First-principles data

DFT (PBEsol) run on ZrNiGe2 (Pmn21), (100) surface, 3.9 Å film finished: work function = 4.54 eV
DFT (LDA) run on MgY₂C₂(11-20) surface (P-6m2, hexagonal), 5.6 Å thick film finished: work function = 3.54 eV
DFT (PBE) run on Zr₃TiN₂(0 1 0) surface (Amm2, orthorhombic), 11.5 Å thick film finished: work function = 3.35 eV
DFT (PBEsol) run on SnSb, (100) film, about 15 Å thick finished: work function = 4.29 eV